Computed values

Crystal, Symmetry, Case, observed, Method, Remark, Result
monoclinic ZrO2, -, "diffusion of zirconium-site titanium via zirconium vacancies, net charge -4", -, RPA+ on r²SCAN's orbitals, this method missed its lab check, diffusion barrier along [0 0 1] 2.34 eV
C, Fd-3m, "Pt migration by the interstitial mechanism, diamond-cubic, charge 0", -, hybrid DFT (HSE06), -, migration barrier for 3D percolation 4.70 eV
zinc-blende BN, -, "diffusion of boron-site silicon via boron vacancies, doubly negative", -, hybrid DFT (HSE06), -, migration barrier for 3D percolation 3.87 eV; highest TS energy among impurity hops 1.29 eV
beta-NaFeO2-type ZnGeN2, -, "zinc hopping between interstitial positions, ion charge: 2, path: the easiest", -, HSE06 on a learned potential's paths, -, diffusion barrier 0.24 eV
wolframite-type ScTaO4, -, "scandium vacancy migration, ion charge: 3, path: the easiest", -, r²SCAN on a learned potential's paths, -, diffusion barrier 2.42 eV
Al1 Ga1 N2, "P3m1, #156", "nitrogen vacancy migration, ion charge: -3, path: the easiest", -, r²SCAN on a learned potential's paths, -, diffusion barrier 2.86 eV
diamond-cubic Ge, -, "helium hopping between interstitial positions, net charge 0", -, RPA+ on r²SCAN's orbitals, -, migration energy E_m for 3D transport 0.62 eV
monoclinic perovskite BiScO3, -, "oxygen vacancy migration, ion charge: -2, path: the easiest", -, r²SCAN on a learned potential's paths, -, diffusion barrier 0.57 eV
rhombohedral LiTaO3, -, "boron hopping between interstitial positions, triply positive", -, hybrid DFT (HSE06), this method missed its lab check, diffusion barrier along [1 2 -1] 1.21 eV
SiGe, -, "B migration by the interstitial mechanism, ordered zinc-blende, charge +1", -, hybrid DFT (HSE06), "In earlier runs, with structures that HSE06 relaxed itself, its barrier was 0.72 eV, so r2SCAN's may not suit this or the later methods", migration energy E_m for 3D transport 0.62 eV
Sc2O3, Ia-3, "Sb migration by the interstitial mechanism, bixbyite, charge +5", -, hybrid DFT (HSE06), "r2SCAN's barrier changed by +0.54 eV from the smaller supercell to the larger, so it may not be converged in the cell's size", migration barrier for 3D percolation 3.07 eV
β-Ga2O3, -, "chlorine hopping between interstitial positions, singly negative", -, DFT (r2SCAN), this method missed its lab check, diffusion barrier along [0 1 0] 0.21 eV
Bi1 S3 Sb1, "Pnma, #62", "sulfur hopping between interstitial positions, path: the easiest", -, r²SCAN+rVV10 on a learned potential's paths, -, diffusion barrier 0.63 eV
Cd1 Ga1 S1 Sb1, "R3m, #160", "cadmium vacancy migration, ion charge: 2, path: the easiest", -, r²SCAN+rVV10 on a learned potential's paths, -, diffusion barrier 0.81 eV
orthorhombic YF3, -, "oxygen hopping between interstitial positions, net charge 0", -, DFT (r2SCAN), -, migration barrier for 3D percolation 0.74 eV
HfSiO4, -, "Cu migration by the interstitial mechanism, zircon-type, charge +2, unpaired electrons: 1", -, hybrid DFT (HSE06), this method missed its lab check, diffusion barrier along [0 0 1] 0.33 eV
cuprite Cu2O, -, "lithium hopping between interstitial positions, singly positive", -, hybrid DFT (HSE06), -, migration barrier for 3D percolation 0.04 eV
SiC, -, "Ga migration by the interstitial mechanism, 4H, charge +3", -, RPA+ on HSE06's orbitals, this method missed its lab check, ΔE_m for migration in the (0 0 1) plane 1.62 eV
Cu3 O5 Sr2, "Cmmm, #65", "strontium vacancy migration, ion charge: 2, path: the easiest", -, r²SCAN on a learned potential's paths, -, diffusion barrier 2.55 eV
HfO2, -, "Nb migration by the vacancy mechanism, polar orthorhombic, on Hf's site, paired with a vacancy of Hf, charge -3", -, RPA+ on r²SCAN's orbitals, The r2SCAN search in the smaller supercell gave a path whose top lies 0.3 eV above this path's highest saddle in that same cell; this method missed its lab check, diffusion barrier along [0 0 1] 2.78 eV
α-quartz GeO2, -, "platinum hopping between interstitial positions, doubly positive", -, DFT (r2SCAN), -, migration energy barrier along the [0 0 1] direction 1.05 eV; three-dimensional diffusion barrier (upper limit) 1.80 eV
zinc-blende BAs, -, "molybdenum hopping between interstitial positions, net charge 0", -, RPA+ on HSE06's orbitals, "In r2SCAN the search met a form with two or more host atoms on other elements' sites, 2.7 eV under the path's top; r2SCAN's value in the smaller cell, where this and the later corrections are taken, differs from the larger cell's by 0.26 eV; this method missed its lab check", migration energy E_m for 3D transport 3.61 eV
bixbyite In2O3, -, "diffusion of indium-site scandium via indium vacancies, triply negative", -, hybrid DFT (HSE06), -, migration barrier for 3D percolation 2.22 eV; highest TS energy among impurity hops 2.22 eV
bulk 2H-MoS2, -, "lithium hopping between interstitial positions, singly positive", -, DFT (r2SCAN), -, ΔE_m for migration in the (0 0 1) plane 0.53 eV
wurtzite AlN, -, "potassium hopping between interstitial positions, singly positive", -, hybrid DFT (HSE06), "r2SCAN's barrier changed by +0.34 eV from the smaller supercell to the larger, so it may not be converged in the cell's size; r2SCAN's value in the smaller cell, where this and the later corrections are taken, differs from the larger cell's by 0.35 eV; this method missed its lab check", ΔE_m for migration in the (0 0 1) plane 0.94 eV
fcc Au, -, diffusion of gold-site zinc via gold vacancies, "Au (phase not stated): activation energy of diffusion 158.1 kJ/mol, or 1.639 eV (for Zn, 969 to 1287 K)", DFT (r2SCAN), -, migration barrier for 3D percolation 0.38 eV; highest TS energy among impurity hops 0.23 eV; activation energy for diffusion (E_a) 0.79 eV; vacancy formation energy 0.46 eV; dopant–vacancy binding energy (positive for a bound pair) 0.05 eV
zinc-blende CdTe, -, "fluorine hopping between interstitial positions, singly negative", -, RPA+ on HSE06's orbitals, this method missed its lab check, migration energy E_m for 3D transport 0.97 eV
bixbyite Y2O3, -, "potassium hopping between interstitial positions, singly positive", -, RPA+ on HSE06's orbitals, this method missed its lab check, migration energy E_m for 3D transport 1.66 eV
WS2, P63/mmc, "In migration by the interstitial mechanism, bulk 2H, charge +1", -, hybrid DFT (HSE06), "r2SCAN's barrier changed by -0.28 eV from the smaller supercell to the larger, so it may not be converged in the cell's size", ΔE_m for migration in the (0 0 1) plane 1.44 eV
zinc-blende AlAs, -, "zirconium hopping between interstitial positions, singly positive, unpaired electrons: 3", -, hybrid DFT (HSE06), "If the spin changes on the way, to 1 unpaired electrons, the barrier in r2SCAN could be as low as 1.82 eV", migration energy E_m for 3D transport 2.34 eV
wurtzite BeO, -, "diffusion of beryllium-site lithium via beryllium vacancies, triply negative", -, DFT (r2SCAN), "The guest and the vacancy have formal charges of one sign, so they may repel, and be kept together only by the definition", ΔE_m for migration in the (0 0 1) plane 1.69 eV; highest TS energy among impurity hops 0.90 eV; three-dimensional diffusion barrier (upper limit) 1.92 eV
zinc-blende InP, -, "zirconium hopping between interstitial positions, net charge +4", -, DFT (r2SCAN), -, migration barrier for 3D percolation 2.38 eV